Simulation summary

* orthorhombic ordered SnS0.5Se0.5 in Amm2, 2D sheet, thickness of 4 layers: DFT (LDA) energy of cleavage 0.45 J/m²
* rhombohedral Bi2 Fe1 O6 Ru1 in R3, Ge substituting for Bi (site 2 of 2), on 1 of 6 sublattice sites: DFT (PBE) (remark: not the ground state; doubtful) substitution energy 0.30 eV
* orthorhombic Al1 As4 In5 P2 in Pmm2, Zn substituting for In (site 2 of 3), on 1 of 10 sublattice sites: vdW-DF-C09 (remark: doubtful: it includes the strain energy of another functional's geometry) substitution energy 0.54 eV
* hexagonal ordered Ge1.5Si1.5N4 in P-6, neutral Si vacancy, 28-atom supercell, referenced to the pure elements: PET-OMat-S (machine-learned potential) formation energy E_f 11.23 eV
* monoclinic ordered Hf0.5Zr0.5S2 in Pc: DFT (PBEsol) average electron effective mass 0.84 m_e
* Sn2GeSe6 in C2/m: r2SCAN+D3(BJ) lattice parameter a 13.93 Å, b 3.754 Å, unit-cell parameter c 8.978 Å, calculated density 5.762 g/cm^3, mean NN distance 2.628 Å, β angle of the conventional unit cell 105.8 °
* bcc Au, (111) surface plane, 8.6 Å thick: DFT (PBE) mean NN distance 2.766 Å, vertical distance between the film's topmost and bottommost nuclei 6.973 Å, shortest nearest-neighbor distance 2.737 Å
* Mg6AlB3S12 in Pm: PBE0 (remark: doubtful: it includes the strain energy of another functional's geometry) E_mix (ref. Mg3B2S6 and Mg3Al2S6, both Pnnm) 8.888 meV atom⁻¹
* epsilon-Ti2N in P42/mnm, neutral N vacancy, 24-atom cell: DFT (PBEsol) DOS near E_F (about ±0.4 eV) 0.615 states/eV per atom
* monoclinic ordered W0.25Mo0.75S2 in Cm, 2D sheet, thickness of 2 layers: DFT (PBE) (remark: doubtful) CBM depth below vacuum 4.10 eV
* rhombohedral ordered Ge0.1Si0.9 in R3m, Ga substituting for Ge, on 1 of 4 sublattice sites: DFT (LDA) (remark: doubtful) total magnetization of the cell 0.364 Bohr magnetons, maximum site-projected spin moment 0.051 Bohr magnetons
* monoclinic As4 La1 Pd4 Sr1 in C2/m: PET-OMat-S (machine-learned potential) mean atomic volume 20.2 Å^3/atom
* orthorhombic O6 Pb2 Ti1 Zr1 in Pmm2, In substituting for Pb, on 1 of 8 sublattice sites: DFT (r2SCAN) (remark: doubtful: it includes the strain energy of another functional's geometry) substitution energy 1.01 eV
* Hf3TiO8 in I-42m, neutral H interstitial, 24-atom cell: DFT (PBE) total magnetization of the cell 1 Bohr magnetons, maximum site-projected spin moment 0.362 Bohr magnetons
* PbSn3O8 in Cmmm: DFT (PBEsol) B_0 177 GPa
* trigonal Cd3 Se2 Te1 in P3m1, (11-20) surface plane, 6.6 Å thick: TPSS CBM depth below vacuum 3.84 eV
* monoclinic Bi1 S4 Ta1 in Cm: r2SCAN+D3(BJ)-ATM (remark: doubtful) DOS near E_F (about ±0.4 eV) 0.159 states/eV per atom
* trigonal Mo1 S1 Se1 in P3m1, neutral Se vacancy (site 4 of 4), 36-atom supercell, referenced to the pure elements: PBE+D3(BJ) formation energy E_f 2.79 eV
* hexagonal Ga1 Ni1 Ti1 in P-62m: DFT (r2SCAN) DOS near E_F (about ±0.2 eV) 0.543 states/eV per atom
* orthorhombic La1 Mg2 Ni1 in Cmcm, (001) surface plane, 8.2 Å thick: DFT (LDA) workfunction 3.38 eV
* tetragonal Ga2 S2 Te1 in I4_1md, neutral Te vacancy, 40-atom supercell, referenced to the pure elements: PET-MAD-S 1.6 (machine-learned potential) formation energy E_f 2.48 eV
* monoclinic Al1 B3 N4 in Pm, Ge substituting for Al, on 1 of 4 sublattice sites: mBJ total magnetization of the cell 1 Bohr magnetons, maximum site-projected spin moment 0.295 Bohr magnetons
* monoclinic ordered Sb2Se1.5Te1.5 in C2/m, (010) surface plane, 4.1 Å thick: DFT (LDA) CBM depth below vacuum 3.73 eV
* monoclinic N2 O1 Si1 Ti1 in Cc: MACE-MPA-0+D3(BJ) (machine-learned potential) (remark: doubtful: it relaxed to a cell whose proportions differ from the given one's by over 8%) mean atomic volume 13.4 Å^3/atom